{"compound": "BaPdTe", "space_group": "P63mc", "method": "DFT (PBE)", "mass density [g/cc]": 6.40, "energy relative to competing phases [meV atom⁻¹]": 121, "cohesion energy [eV atom⁻¹]": 3.76}
{"compound": "CaNH", "space_group": "Pnma", "method": "r2SCAN meta-GGA", "mass density [g/cc]": 2.68, "energy relative to competing phases [meV atom⁻¹]": 32, "cohesion energy [eV atom⁻¹]": 3.96}
{"compound": "Pr3Cr4Si6C2", "space_group": "Cmmm", "method": "DFT (PBE)", "mass density [g/cc]": 5.82, "energy relative to competing phases [meV atom⁻¹]": 17, "N(EF) [per eV per atom]": 0.59}
{"compound": "Pt4NiLa", "space_group": "P6/mmm", "method": "r2SCAN meta-GGA", "mass density [g/cc]": 15.25, "energy relative to competing phases [meV atom⁻¹]": -3, "cohesion energy [eV atom⁻¹]": 5.99, "N(EF) [per eV per atom]": 0.66}
{"compound": "BiK5O4", "space_group": "Cm", "method": "r2SCAN meta-GGA", "mass density [g/cc]": 3.41, "energy relative to competing phases [meV atom⁻¹]": 68, "cohesion energy [eV atom⁻¹]": 3.14}
{"compound": "NaBa2CuO4", "space_group": "I4/mmm", "method": "r2SCAN meta-GGA", "mass density [g/cc]": 5.52, "energy relative to competing phases [meV atom⁻¹]": -31, "cohesion energy [eV atom⁻¹]": 4.56}
{"compound": "AgBaTeF", "space_group": "P4/nmm", "method": "r2SCAN meta-GGA", "mass density [g/cc]": 6.48, "energy relative to competing phases [meV atom⁻¹]": -46, "cohesion energy [eV atom⁻¹]": 4.21}
{"compound": "Tl2HgSiSe4", "space_group": "I-42m", "method": "r²SCAN+rVV10", "mass density [g/cc]": 7.39, "energy relative to competing phases [meV atom⁻¹]": -1, "cohesion energy [eV atom⁻¹]": 3.11, "measured": "density 7.39 g/cm³ (tetragonal, X-ray density)"}
{"compound": "Ni2TiO4", "space_group": "Cmmm", "method": "r²SCAN+U", "mass density [g/cc]": 5.17, "energy relative to competing phases [meV atom⁻¹]": 99}
{"compound": "CoV", "space_group": "P4/mmm", "method": "DFT (PBE)", "mass density [g/cc]": 7.79, "energy relative to competing phases [meV atom⁻¹]": 50, "cohesion energy [eV atom⁻¹]": 5.35, "N(EF) [per eV per atom]": 1.09}
{"compound": "FeMg5Ge3", "space_group": "C2/m", "method": "r2SCAN meta-GGA", "mass density [g/cc]": 3.55, "energy relative to competing phases [meV atom⁻¹]": 127, "cohesion energy [eV atom⁻¹]": 2.94, "N(EF) [per eV per atom]": 0.08}
{"compound": "MgI2O6", "space_group": "P21", "method": "r2SCAN meta-GGA", "mass density [g/cc]": 4.62, "energy relative to competing phases [meV atom⁻¹]": -116, "cohesion energy [eV atom⁻¹]": 3.34}
{"compound": "V2WI12", "space_group": "P-31m", "method": "r²SCAN+rVV10", "mass density [g/cc]": 5.62, "energy relative to competing phases [meV atom⁻¹]": 5, "cohesion energy [eV atom⁻¹]": 2.80}
{"compound": "VMn2NiO6", "space_group": "P1", "method": "r²SCAN+U", "mass density [g/cc]": 5.22, "energy relative to competing phases [meV atom⁻¹]": 69}
{"compound": "β-KSiH3", "method": "DFT (PBE)", "mass density [g/cc]": 1.41, "energy relative to competing phases [meV atom⁻¹]": 23, "cohesion energy [eV atom⁻¹]": 2.58}
{"compound": "FeNaCl4", "space_group": "P212121", "method": "r²SCAN+U+rVV10", "mass density [g/cc]": 2.44, "energy relative to competing phases [meV atom⁻¹]": 12}